{"formula": "C substituting for Si at the (131) twin boundary in C54 TiSi2", "case": "one solute atom per 0.73 nm², with a the shortest axis and c the longest", "xc": "r²SCAN", "remark": "not checked against measurements; the solute relaxes over 1 Å off that site", "segregation energy at the most stable site, relative to a substitutional site in bulk TiSi2 (negative = favorable segregation) [eV]": -1.52}
{"formula": "amorphous InGaZnO4", "case": "O atom (bonded to 1 Ga and 3 Zn; 2.65 Å from the defect) at an O vacancy holding one H (charge -1; as H on metal; the missing O was bonded to 2 In and 2 Zn; nearest metals Zn at 1.6 Å, Zn at 2.2 Å, In at 2.3 Å, In at 2.6 Å and Zn at 3.1 Å)", "xc": "LAK on r2SCAN geometries", "remark": "such values missed their lab check; a learned potential made the glass; it may ionize in a larger cell; metals trap two of the electrons, and in HSE06 such forms are almost never as stable as charge +1; includes a lasting rearrangement of the glass", "¹⁷O QCC (C_Q) [MHz]": 2.55}
{"formula": "the aqueous half-reaction [MoCl(OH)4(H2O)]⁻ + H⁺ + e⁻ ⇌ [MoCl(OH)3(H2O)2]⁻", "xc": "ωB97M-V/C-PCM//B3LYP-D4 with no outer waters", "remark": "the same calculation in ωB97M-V/SMD missed its lab check; a structure keeps a stray imaginary mode", "standard reduction potential E° versus the standard hydrogen electrode [V]": -0.56}
{"formula": "oxygen vacancy (V_O) in amorphous gallium zinc oxide with Ga:Zn = 5:1", "case": "EF = E_CBM, μ = ½E(O2)", "xc": "HISS", "remark": "a learned potential made the glass; not checked against measurements", "root-mean-square deviation of the formation energy from its site average, charge +2 [eV]": 0.60, "root-mean-square deviation of the formation energy from its site average, charge 0 [eV]": 0.40}